Calculated properties

Formula	Symmetry	System	Theory	Remark	Result
gas-phase dissociative ionization e⁻ + ZrCp(NMe2) → ZrCp + NMe2⁺ (rearranged) + 2 e⁻	-	-	ωB97M-V//ωB97X-D3(BJ)	not checked against measurements; a ground state's spin is unsure	thermodynamic threshold energy at 0 K 9.57 eV
amorphous indium-zinc oxide (1:3 In:Zn)	-	O atom (neighbours Zn at 1.91 Å (which has 4 O), Zn at 1.93 Å (4 O), Zn at 1.96 Å (3 O), Zn at 2.01 Å (4 O); 5.97 Å from the defect) at an O vacancy holding one H (charge 0; as H on metal; the missing O was bonded to 4 Zn; nearest metals Zn at 1.9 Å, Zn at 2.1 Å, Zn at 2.1 Å, Zn at 2.7 Å and Zn at 3.3 Å)	DFT (r2SCAN)	a learned potential made the glass; the structure isn't a minimum in HSE06; it may ionize in a larger cell; this form is never the stable one in HSE06	s contribution to the local spin moment in the PAW sphere 0.003 electrons; p-electron spin moment of the atom within its PAW sphere 0.030 electrons
the aqueous cleavage of the Al-As bond of AlCl2(H2O)-AsH2 (a cluster model of AlAs) by HCl	-	3 further explicit waters, etchant at 1 mol/L, its parts already together, a path on which the metal first binds the new group	ωB97M-V/C-PCM//B3LYP-D4	this method missed its lab check; includes the metal's uptake of water; the metal may hold too few waters	Gibbs free energy of the reactant complex relative to the separated reactants at 25 °C 2.3 kJ/mol; G(TS1) − G(separated reactants) for H transfer at 25 °C 29.6 kJ/mol; ΔG_INT1 vs. separate reactants (bond unbroken, no new ligand other than H2O on the metal, 25 °C) -88.9 kJ/mol; Gibbs energy at 25 °C of the second transition state, where the aluminum–chlorine bond forms, referenced to infinitely separated reactants -43.3 kJ/mol; G(INT2) − G(separated reactants) at 25 °C (bond intact, new non-aqua ligand on the metal) -82.8 kJ/mol; relative free energy of the product complex (PC) at 25 °C, with the sum of the isolated reactants set to zero -95.3 kJ/mol
antipolar orthorhombic (Pbca) Hf0.5Zr0.5O2 with Y on 6.25% of the cation sites and H on 3.12% of the anion sites	-	stress-free, one quasi-random Hf15Zr15Y2O62H2 cell	r2SCAN+rVV10	-	CN_eff(Y) 6.9; mean Y bond length 2.253 Å; CN_eff(Hf) 6.9; mean Hf bond length 2.132 Å; CN_eff(Zr) 6.8; mean Zr bond length 2.148 Å
aqueous equilibrium [Cu(C10H12N2O8)]²⁻ + H2O ⇌ [Cu(C10H12N2O8)(OH)]³⁻ + H⁺	-	ligand, in any protonation state: ethylenediaminetetraacetate	r2SCAN-D4/SMD//B3LYP-D4 with no outer waters and a literature proton hydration energy	the same calculation in ωB97M-V/SMD missed its lab check; the method's mean absolute error on like measurements is 4.0 log units	pK_a at 25 °C 18.9
bare α-Al2O3(0001)	-	N atom (bonded to 2 C and Ta, and to Al of the surface; N-C 1.48 to 1.49 Å, N-Ta 2.44 Å, N-surface Al 1.94 Å) of intact adsorbed Ta(NMe2)5, coverage 0.73 per nm²	PBEsol ΔSCF on r2SCAN+rVV10 geometries	not checked against measurements; partly dissociated, with a bond stretched by over 18%; at best metastable, as a reacted form is lower	N 1s core-level shift vs. N bonded to 2 C and Ta in gas-phase Ta(NMe2)5, averaged over 5 such atoms 0.54 eV
protonolysis reaction TaCl5(g) + PH3(g) → Ta(PH2)Cl4(g) + HCl(g)	-	-	CCSD(T)//ωB97X-D3(BJ)	the same calculation in ωB97M-V missed its lab check on transition metals' reaction enthalpies	enthalpy of reaction at 298 K 79.6 kJ/mol
NiCp(NO) adsorbed on Ni/Si-terminated NiSi(111) precovered with 5.2 CH3 per nm²	-	1.16 nm² cell	rev-vdW-DF2	the layer rearranges into a higher form than its reference, and a lower one may exist; an adsorbed state may be short-lived	d_min(Ni–Si), adsorbate Ni to surface Si 2.34 Å; d_min(N–Si), adsorbate N to surface Si 1.83 Å; d_min(N–Ni), adsorbate N to surface Ni 2.12 Å; d_min(O–Si), adsorbate O to surface Si 1.77 Å; longest Ni–C bond in the adsorbed species 2.24 Å; maximum C-C bond length within the adsorbate 1.44 Å
tungsten disulfide	-	primary S recoil, 2H polytype, bonded to 3 W, 150-atom cell at 0 K, at r2SCAN+rVV10's lattice, kicked along [0.7 0.3 -1 0.48], 31° from pointing at a bonded neighbour, on a line that passes 0.8 Å from the S atom 4.4 Å ahead, one trajectory after a recoil of 56.3 eV	r2SCAN molecular dynamics	-	excess potential energy over the defect-free crystal at t = 39.24 fs 17.09 eV; excess potential energy over the defect-free crystal at t = 58.14 fs 32.65 eV; excess potential energy over the defect-free crystal at t = 89.43 fs 40.23 eV; excess potential energy over the defect-free crystal at t = 133.63 fs 39.52 eV; excess potential energy over the defect-free crystal at t = 197.01 fs 32.36 eV; excess potential energy over the defect-free crystal at t = 293.95 fs 34.09 eV
gas-phase dissociation ScCl2(OSiMe3)⁺ → ScCl(OSiMe3)⁺ (rearranged) + Cl	-	-	ωB97M-V//ωB97X-D3(BJ)	not checked against measurements	dissociation energy D_0 1.98 eV
reaction Rh(MeCp)(chd)* + O* → Rh(cyclo[CH2CHCHCHCHCH])(MeCp)* + OH* on Rh(100)	-	chd: 1,3-cyclohexadiene	rev-vdW-DF2	this method puts whole depositions too far uphill; an adsorbed state has a lower form, perhaps behind a barrier; a bond is so stretched that an adsorbate may be little more than its pieces	reaction energy with each species adsorbed separately -3.08 eV
Si–O bond scission in Si(OH)F2-OSiH3, a molecular model of SiO2, via acidic hydrolysis with H3O⁺ in water	-	6 further explicit waters, etchant at 1 mol/L, associative path	PBE0-D3(BJ)/SMD//B3LYP-D4	this method missed its lab check; probably too high, as the hydronium must stay beside the bond	free energy of adduct intermediate IM3 with respect to the isolated reactants at 25 °C 56.8 kJ/mol; relative free energy of the product complex (PC) at 25 °C, with the sum of the isolated reactants set to zero 29.3 kJ/mol
Ti(0001) at a terrace loading of 3.4 I/nm²	-	etch step *TiI + *I → TiI2(g) (the Ti is an adatom, and takes I from the terrace), 1.19 nm² cell	RPBE//r2SCAN+rVV10	not checked against measurements; its electronic state is in doubt; r2SCAN+rVV10's magnetism here may be an artefact; the open-shell product is less sure; the product is barely a minimum	desorption energy of the volatile product 3.79 eV
cyclo[C(CO)CHCHCHCH]* fragmentation to cyclo[CCHCHCHCH]* + CO* on the (100) surface of iridium	-	-	harmonic transition-state theory on optB88-vdW//rev-vdW-DF2	the same calculation in rev-vdW-DF2 missed its lab check on barriers	base-10 logarithm of the forward reaction rate constant in s⁻¹ at 200 °C 6.7; base-10 logarithm of the forward reaction rate constant in s⁻¹ at 300 °C 7.9; base-10 logarithm of the forward reaction rate constant in s⁻¹ at 400 °C 8.8; log10 kb (s⁻¹ per site, unit coverages) at 300 °C 2.0; log10 of the probability of reaction per surface impingement from the gas at 300 °C 0.0
ordered AlSb0.125As0.875	No. 216	substitutional bromine impurity at the arsenic site, ordered alloy, 24g site, 4 Al neighbours at a mean 2.47 Å	DFT (r2SCAN)	-	QTAIM charge of the Br atom with the defect in the +2 charge state -0.88 e; QTAIM charge of the Br atom with the defect in the 0 charge state -0.91 e
Ru(0001), with a quarter layer of O in hcp hollows (2×2)	-	band of the Mo-O stretch of O bonded to Mo and two Ru (one mode per cell) at the reacting site after the step MoO2Cl2 → MoO2Cl* + Cl*, 1.0 nm² cell	DFT (PBEsol)	the product may have lower forms	⟨d⟩ of the stretching bonds 1.921 Å
substitutional N on an O site near the amorphous HfO2/amorphous InGa3Zn2O8 interface	-	2.3 Å into the amorphous InGa3Zn2O8 from interface 1, at a site bonded to 2 Ga + 1 In	DFT (r2SCAN)	one site in one model; the glass itself may hold the carrier; includes a wider rearrangement of the stack; not converged with the cell's size; the same calculation in HSE06 missed its lab check	thermodynamic charge-state transition energy (+1/0) measured from the valence band top of amorphous InGa3Zn2O8 1.21 eV; thermodynamic charge-state transition energy (0/-1) measured from the valence band top of amorphous InGa3Zn2O8 1.56 eV
Aurivillius-phase strontium bismuth tantalate	Cmc2_1	Zn_Bi defect	r2SCAN with HSE06 band edges	the carriers may be the host's own; a charge may not be stable; the host's gap is unsure; the carriers probably lie mostly on the host's atoms; this method missed its lab check	transition level ε(2+/3+) measured from the VBM 0.61 eV; transition level ε(2+/3+) measured down from the CBM 3.16 eV
gas-phase dissociative ionization e⁻ + BMe2(OtBu) → BMe2 + OtBu⁺ (rearranged) + 2 e⁻	-	-	CCSD(T)//ωB97X-D3(BJ)	not checked against measurements	thermodynamic threshold energy at 0 K 11.78 eV
amorphous In-Ga-Zn-O (In:Ga:Zn = 1:3:6)	-	O atom (bonded to 1 Ga and 2 Zn; 3.30 Å from the defect) at an O vacancy (charge 0; the missing O was bonded to 1 Ga and 3 Zn; nearest metals Ga at 1.6 Å, Zn at 1.7 Å, Zn at 1.8 Å, Zn at 2.7 Å and Zn at 3.0 Å)	HSE06 on r2SCAN geometries	such values missed their lab check; a learned potential made the glass	NQCC C_Q for ¹⁷O 4.54 MHz
bare (110) surface of InP	-	gain peak (mostly the antisymmetric C-H stretch of CH3 bonded to Si) in the infrared difference spectrum (after less before, reacting groups only, field normal to the surface, 20 cm-1 line width) of the step SiMe3(NMe2) → SiMe3* + NMe2*, 1.5 nm² cell	r2SCAN+rVV10	not checked against measurements; the product may have lower forms	IR intensity increase ΔI per cell, as one line of the same peak height 10 km/mol
amorphous In-Ga-Zn oxide (In:Ga:Zn = 5:1:6)	-	Zn atom (with a share of the trapped electrons; neighbours O at 2.05, 2.13 and 2.17 Å; nearest metal Zn at 2.60 Å; 1.56 Å from the defect) at an O vacancy (charge 0; the missing O was bonded to 4 Zn; nearest metals Zn at 1.5 Å, Zn at 1.6 Å, Zn at 1.7 Å, Zn at 2.9 Å and Zn at 3.2 Å)	DFT (r2SCAN)	not checked against measurements; a learned potential made the glass; with the core hole its sign may differ	initial-state ΔBE(Zn 1s) vs. the Zn mean in the defect-free film 0.95 eV; initial-state zinc 1s core-electron binding energy minus that of the same atom without the defect 0.98 eV
germanium	Fd-3m	mode I cleavage on (100), cut between atomic planes 1.42 Å apart, reconstructed in a cell of 8.03 × 8.03 Å	HSE06 on r2SCAN geometries	not checked against measurements	Griffith work of fracture after relaxation (both fracture surfaces together, lowest-energy structure identified by r2SCAN) 2.05 J m⁻²
V_O–2H complex near the a-SiO2/monolayer MoS2 interface	-	1.8 Å into the amorphous SiO2 from interface 1	r2SCAN+rVV10	one site in one model; not checked against measurements	energy required to remove 2 H as free atoms, with the charge staying at 0 6.43 eV; binding energy (positive if bound) relative to 2 free H atoms (Fermi level at mid-gap of monolayer MoS2) 6.43 eV; binding energy (positive if bound) relative to 2 free H atoms (Fermi level at the CBM of monolayer MoS2) 6.43 eV
beta-gallium oxide	C2/m	Fe_Ga–Zn_Ga center, charge +1, spin 3/2, on the Ga site with 4 O at a mean 1.84 Å and the Ga site with 6 O at a mean 2.00 Å, about C1 symmetry, nucleus: Zn with 4 O at 1.88 to 2.07 Å, part of the defect, 3.43 Å from the atom with the most spin	r2SCAN on HSE06 geometries	the ground state is unsure; the isotropic part lacks core polarization	isotropic hyperfine coupling constant of ⁶⁷Zn -1.72 MHz; ⁶⁷Zn anisotropic hyperfine constant b (A∥ = a + 2b) 0.77 MHz
aqueous-phase scission of the silicon–nitrogen bond in SiF3-NHBH2 (a molecular model for SiBN) by the HF2⁻ ion	-	3 further explicit waters, etchant at 1 mol/L, associative path	LC-ωPBE-D3(BJ)/SMD//B3LYP-D4	this method missed its lab check; the change with temperature is unreliable; ωB97M-V's Si-N barriers are far below those from measured etch rates	log₁₀(k_TST/s⁻¹) per bond (80 °C, [etchant] = 1 M) 6.1
interstitial O near the a-HfO2/a-Al2O3 interface	-	0.9 Å into the amorphous Al2O3 from interface 2, bonded to 2 O at charge +2, bonded to 2 Al + 2 Hf at charge -2	hybrid DFT (HSE06)	one site in one model; includes a wider rearrangement of the stack; the defect moves or rebonds away from this site; not converged with the cell's size; its depth differs with its charge; this method missed its lab check	effective electron correlation energy, U_eff, of the defect in charge state 0 1.46 eV
interstitial H near the interface of Al2SiO5 on GaN(0001)	-	2.8 Å into the amorphous Al2SiO5 from interface 2, the N face, (000-1), of GaN against Al2SiO5, bonded to 1 O at charge +1, bonded to 1 Al at charge -1	hybrid DFT (HSE06)	one site in one model; this method missed its lab check	isotropic hyperfine coupling constant A_iso of the 1H nucleus with the most spin density, charge state 0 1436.6 MHz
CaMgSi2O6 in the amorphous state	-	reaction Ca-O + NH3 → Ca-NH2 + H-O of one molecule with one Ca-O bond, at one 2.31 Å bond picked for a low transition state and for a low product, with the attacked Ca bonded to 6 O, and the leaving O to 1 Si and 2 Ca at angles of 108° and 132° to the bond, in the product	r2SCAN+rVV10	a learned potential made the glass; other bonds change too; the attacked bond doesn't fully break	distance between the attacked Ca and the leaving O 2.50 Å; separation between the Ca under attack and the incoming molecule's N 2.37 Å; distance between the N of the molecule and the transferred H 2.38 Å; O(leaving)–H(transferred) distance 1.08 Å
HfF4(s)	C2/c	etch reaction HfF4(s) + 4 CH3COOH(g) → Hf(CH3COO)4(g) + 4 HF(g)	ωB97M-V//r2SCAN+rVV10	only r2SCAN+rVV10 has a lab check's verdict	overall reaction energy, normalized per atom removed 2.90 eV
polar orthorhombic (Pca21) Hf0.75Zr0.25O2 with Ge on 3.12% of the cation sites	-	stress-free, one quasi-random Hf23Zr8GeO64 cell	DFT (r2SCAN)	not checked against measurements	calculated band gap (counting any defect levels) 4.50 eV
anatase cell of 16 TiO2 units with 1 Sc and 1 P occupying Ti positions	-	lowest arrangement found, stress-free, space group P1	r2SCAN+rVV10	not checked against measurements	mean titanium–ligand distance 1.937 Å; shortest Ti bond length 1.776 Å; CN_eff(Ti) 5.7; largest deviation of Ti from its ideal lattice site 0.17 Å; mean scandium–ligand distance 2.046 Å; shortest Sc bond length 1.975 Å